Simulation summary

With PBE0-D3(BJ), we obtain for the gas-phase reaction Fe(iPr-amd)3 → Fe(iPr-amd)2 + iPr-amd (iPr-amd: N,N'-diisopropylacetamidinato) (remark: not checked against measurements; a ground state's spin is unsure) a bond dissociation enthalpy (BDE) at 298 K of 172.3 kJ mol⁻¹ and a reaction entropy at 298 K and 1 bar of 257 J/(mol K).
Calculations on an O atom (bonded to 1 Ga and 2 Zn; 3.77 Å from the defect) at interstitial H (charge +1; as a hydroxyl; nearest metals Ga at 2.5 Å, Zn at 2.6 Å, Zn at 2.6 Å, Ga at 2.7 Å and In at 2.7 Å) in amorphous In-Ga-Zn-O (In:Ga:Zn = 1:1:2) with HSE06 on r²SCAN geometries (remark: such values missed their lab check; a learned potential made the glass) yield a ¹⁷O quadrupolar coupling constant C_Q of 5.09 MHz.
Calculations on the CF4 adsorbate on W(110) with rev-vdW-DF2 (remark: this method missed its lab check) yield a surface binding energy of the adsorbate, Eb (negative if bound) of -0.14 eV and a ΔEf (vs. HF(g), CH4(g), H2(g)) of 2.37 eV.
With LAK on r²SCAN geometries, we obtain for an O atom (bonded to 2 In and 1 Ga at 1.88 to 2.19 Å) in a-InGaZnO4 cooled at a rate of 3 × 10¹² K/s (sample 7, generated by quenching, no defect introduced) (remark: such values missed their lab check; a learned potential made the glass; the sign means little, as η is near 1) a ¹⁷O quadrupolar coupling constant C_Q of -4.97 MHz.
With r²SCAN-D4//PBE0-D3(BJ), we obtain for the gas-phase reaction Y(NiPr2)3 → Y(NiPr2)2 + NiPr2 (remark: not checked against measurements) a bond dissociation enthalpy (BDE) at 298 K of 346.3 kJ mol⁻¹.
Calculations on structurally amorphous Ru80O20 (melted and then quenched) with r²SCAN on PBEsol geometries (remark: a learned potential made the glass) yield an approximate fractional Ru character of the projected DOS at εF of 96 % and an approximate fractional O character of the projected DOS at εF of 4 %.
With PBEsol, we obtain for polar orthorhombic ZrO2 (space group Pca2_1) with compensating V_O on 3.12% of O sites and Al on 12.5% of cation sites, the dopants filling adjacent cation planes normal to the b axis in turn (zero stress, Zr28Al4O62 supercell, single domain, axis 1 ∥ long axis, axis 3 ∥ P (fluorite reference)) (remark: not checked against measurements; the polar phase is strongly distorted) a stiffness tensor element c44 of 48 GPa, a stiffness tensor element c55 of 47 GPa and a stiffness tensor element c66 of 73 GPa.
With r2SCAN, we obtain for TiSi2 (Strukturbericht C54), (011) twin boundary, Co on Si site (most stable site, one solute atom per 1.13 nm², with a the shortest axis and c the longest) a r_min(Co–Si) measured from the solute of 2.31 Å, a r_min(Co–Ti) measured from the solute of 2.52 Å, a q_Bader of the Co solute of -0.43 e, a Hirshfeld magnetic moment of the Co solute of 1.47 Bohr magnetons and a Voronoi polyhedral volume of the Co solute atom of 13.5 Å^3.
With rev-vdW-DF2//r²SCAN+rVV10, we obtain for HfCp(NMe2)3 adsorbed on α-cristobalite SiO2(101) with 4.9 Si-CH3 per nm² (molecular adsorbate, areal density 0.61 nm⁻²) (remark: not checked against measurements) an adsorption energy, negative when adsorption is favourable of -0.55 eV.
Calculations on acetylacetone (enol) adsorbed on bare Cu2O(111) (coverage 0.81 per nm², intact) with HSE06-D3//r²SCAN+rVV10 yield an adsorption energy, negative when adsorption is favourable of -1.57 eV.
Calculations on H_i defect in amorphous In-Ga-Zn oxide, cation ratio In:Ga:Zn = 2:1:1 (model 4 (171 atoms/cell), Fermi level at EC, reservoir ½H2) with HSE06 (relaxed in HSE06) (remark: a learned potential made the glass; the activation energy is too high, to judge by measurements) yield a ΔEf(min) + ΔEm(long-range) for charge state +1 of 0.00 eV.
Calculations on the (F_C + Vac_C) complex in 4H-SiC (4H polytype, charge +3, on the C site with 4 Si at 1.89 Å and the C site with 4 Si at 1.88 to 1.90 Å, atom: C with 4 Si at 1.84 to 1.92 Å, 3.0 Å from the defect) with PBEsol ΔSCF on r²SCAN geometries (remark: such values missed their lab check) yield a C 1s BE shift referenced to the same crystallographic site in the pristine host of 1.38 eV and a C 1s BE shift referenced to the mean over C sites in the pristine host of 1.36 eV.
Calculations on an O atom (bonded to 3 Ga; 3.13 Å from the defect) at an O vacancy holding one H (charge -1; as H on metal; the missing O was bonded to 3 Ga; nearest metals Ga at 1.1 Å, Ga at 1.6 Å, Ga at 2.5 Å, Ga at 3.1 Å and Ga at 3.4 Å) in am-Ga2O3 with HSE06 on r²SCAN geometries (remark: such values missed their lab check; a learned potential made the glass; metals trap two of the electrons, and in HSE06 such forms are almost never as stable as charge +1) yield a ¹⁷O quadrupolar coupling constant C_Q of 6.32 MHz.
With r²SCAN+rVV10, we obtain for La substituting for Zr paired with an O vacancy at the 180° domain wall on (010) in polar orthorhombic (Pca2₁) ZrO2 (for a complex in the +1 charge state at (0, 0, 0) and (0.25, -0.25, 0.25) of the nonpolar parent cell, one per 54 Å² of wall, 3-fold oxygen site, tetragonal distortion inverted, polar layers in registry, Pbca-like wall advancing as O moves through the cation plane) (remark: not checked against measurements; the defect's form is only metastable; uncorrected for its images' field, which can attract the wall) an Eb (wall step through the defect, easier direction) of 0.647 eV, a harder-direction activation barrier for a domain-wall step across the defect of 0.823 eV, a maximum cumulative energy rise as the domain wall passes the defect, easier direction of 0.818 eV and a highest overall energy barrier for domain-wall motion past the defect in the harder direction of 0.891 eV.
Calculations on the reaction acac* + CH3OH* → Hacac* + CH3O* on Ir(211) (Hacac: acetylacetone (enol), acac: acetylacetonate) with rev-vdW-DF2 (remark: not checked against measurements) yield a ΔE of reaction with adsorbates at infinite separation of -0.17 eV.
With r2SCAN, we obtain for an O atom (bonded to 1 Ga and 3 Zn; 3.21 Å from the defect) at an O vacancy holding one H (charge +1; as H on metal; the missing O was bonded to 1 In, 1 Ga and 1 Zn; nearest metals Zn at 1.7 Å, Ga at 2.0 Å, In at 2.6 Å, Ga at 3.1 Å and Ga at 3.2 Å) in amorphous In-Ga-Zn oxide (In:Ga:Zn = 1:3:2) (remark: not checked against measurements; a learned potential made the glass; without the cell's charged background, about 0.2 eV higher per unit of positive charge; with the core hole its sign may differ) an O 1s BE shift (initial state only) vs. mean O BE of the defect-free film of 0.03 eV and an O 1s binding energy shift without final-state effects, relative to the same atom in the absence of the defect of -0.10 eV.
With r2SCAN, we obtain for P21/c ZrO2 with 6.25% of the cations replaced by Sc, charge-balanced by O vacancies at 1.56% site concentration (εxx = εyy = +2% referred to the polar phase's (001) plane, this phase's own lowest-energy orientation, one SQS realization, Zr30Sc2O63) (remark: not checked against measurements) an orientationally averaged static dielectric constant, clamped cell of 19.7, a static out-of-plane κ at fixed strain, long and twofold axes in the film plane of 21.9, a ⟨ε∞⟩ of 4.79, a lowest principal low-frequency permittivity at constant strain, electronic plus ionic of 16.9, a middle eigenvalue of the static dielectric tensor at fixed strain of 20.2 and a largest principal static dielectric constant at fixed strain of 21.9.
With RPBE//rev-vdW-DF2, we obtain for *OSiO → *SiO + *O on CoSi2(111) (Si-terminated) (remark: not checked against measurements) a ΔE of reaction with adsorbates at infinite separation of 1.19 eV.
Calculations on the aqueous ligand substitution [PtCl3(H2O)]⁻ + Cl⁻ → [PtCl4]²⁻ + H2O with ωB97M-V/SMD//B3LYP-D4 with 12 explicit outer waters (remark: this method missed its lab check; the method's mean absolute error on like measurements is 1.8 log units) yield a log10 of the stability constant at 25 °C of -0.5 and a standard Gibbs energy of reaction (ΔrG°) at 25 °C of 2.9 kJ mol⁻¹.
Calculations on the second transition state in the aqueous cleavage of the Si-N bond of Si(OH)2-NH in the ring Si(OH)2NH(SiH2NH)2 (a cluster model of silicon nitride) by water (helped by H3PO4) (3 further explicit waters, etchant at 1 mol/L, associative path; at this point: H transfer) with B3LYP-D4/C-PCM yield a Si(central)–N(leaving) bond length of 1.736 Å and an imaginary-mode frequency νi (magnitude) of 572 1/cm.
Calculations on the wurtzite polymorph of ZnO missing 4.17% of its lattice oxygen with the resulting vacancies uncompensated (zero stress, Zn48O46 supercell, lowest-energy unconstrained polarization switching path found for 48 formula units) with HSE06 on r²SCAN+rVV10 geometries yield a computed electronic band gap (at the transition state) of 2.81 eV.
Calculations on the gas-phase dissociative ionization e⁻ + AlH(SiMe3) → AlH + SiMe3⁺ + 2 e⁻ with PBE0-D3(BJ)//ωB97X-D3(BJ) (remark: not checked against measurements) yield a thermodynamic threshold energy at 0 K of 7.88 eV.
With transition-state theory on r²SCAN+rVV10, we obtain for the reaction [C4H9S]* + TaCl5 → Cl* + [C4H9S]TaCl4 at a full inhibitor layer of butanethiol (bound by BuSH → C4H9S* + ½ H2; 6.1 per nm²), less one molecule per cell, on clean copper (111) surface (in-plane cell area 1.48 nm², pressure of the gas 10 Pa) (remark: not checked against measurements; from a constrained structure, not a true saddle; the top may be a constrained point on the way into the layer; with estimated vibrations) an Arrhenius activation energy referenced to the adsorbed state at 400 °C of 1.00 eV, a log10(A / s⁻¹) for the reaction from the adsorbed state at 400 °C of 12.2, a log10 of the surface reaction rate constant relative to the adsorbed state, k in s⁻¹, T = 400 °C of 4.7 and a base-10 logarithm of the reactive sticking coefficient, 400 °C of -7.4.
Calculations on In on B's site in cubic BAs (F-43m) (neutral) with HSE06 (partly with r²SCAN force constants) + T-matrix and Boltzmann transport (remark: the same calculation in r2SCAN missed its lab check; from a small supercell, whose images affect the defect strongly) yield a concentration of defects at which the phonon thermal conductivity at 300 K falls by 10% of 4.3e+17 cm⁻³ and a concentration of defects at which the phonon thermal conductivity at 300 K falls by 50% of 4.5e+18 cm⁻³.
Calculations on Pca2₁ Hf0.5Zr0.5O2 with 3.12% Pb on cation sites, compensated by vacancies on 1.56% of O sites (stress-free boundary conditions, one quasirandom Zr16Hf15PbO63 simulation cell, whole-cell polarization switching that swaps polar and spacer layers) with r²SCAN+rVV10 yield an average displacement of the anions with respect to the cations of 0.548 Å and a path-averaged Z* per anion of -1.96 e.
With r2SCAN, we obtain for the jump of one host Al atom into a neighboring Al vacancy in AuAl2 (Fm-3m) (3.01 Å jump with fractional vector 0, 0, 0.5) (remark: not checked against measurements) a migration energy Em of 1.06 eV.
Calculations on the (N_O + N_O) complex in zincite (ZnO) (charge -1, spin 1/2, about Cs symmetry, nucleus: Zn with 2 N at 1.95 to 1.96 Å and 2 O at 2.01 Å, 1.95 Å from the atom with the most spin) with HSE06 (remark: the isotropic part lacks core polarization) yield a smallest-magnitude principal value of the ⁶⁷Zn hyperfine tensor of -81.2 MHz, a zinc-67 hyperfine interaction along the principal axis of intermediate coupling strength of -104 MHz and a ⁶⁷Zn HFC tensor eigenvalue of greatest magnitude of -122 MHz.
With B2GP-PLYP-D3(BJ)//ωB97X-D3(BJ), we obtain for the gas-phase dissociation Ir(EtCp)(C2H4) → Ir(C2H4) + EtCp (remark: not checked against measurements) a bond dissociation energy at 0 K of 4.20 eV.
Calculations on interstitially dissolved N in the subsurface region of Al3Sc(111) terminated by Al and Sc (1.1 nitrogen atoms per nm², in the most stable of the sites lying up to 2.15 Å under the surface) with rev-vdW-DF2 yield a height of N relative to the top atomic plane of the clean surface of -1.39 Å, a N–Al NN distance of 2.02 Å, a N–Sc NN distance of 2.12 Å and a QTAIM charge of N of -2.44 e.
With rev-vdW-DF2, we obtain for CF3COOH adsorbed on a bare RuAl(110) slab (molecular adsorbate, areal density 1.00 nm⁻²) a closest bonding distance of adsorbate C to surface Ru of 2.06 Å.
With HSE06 on r²SCAN geometries, we obtain for an In atom (bonded to 5 O; to 7 O without the defect; 3.91 Å from the defect) at an O vacancy holding two H (charge +2; as one H on metal and a hydroxyl; the missing O was bonded to 1 In and 2 Ga; nearest metals In at 1.8 Å, Ga at 1.8 Å, Ga at 2.7 Å, Ga at 2.9 Å and Ga at 3.5 Å) in amorphous In-Ga-O with In:Ga = 3:1 (remark: such values missed their lab check, which had only other elements; a learned potential made the glass) a C_Q(¹¹⁵In) of -234 MHz.
With harmonic transition-state theory on RPBE//rev-vdW-DF2, we obtain for SiBrI3(ads) → SiBrI2(ads) + I(ads) on hexagonal MoSi2(10-11) (Si termination) a reactive sticking coefficient at 300 °C (log10) of -12.9.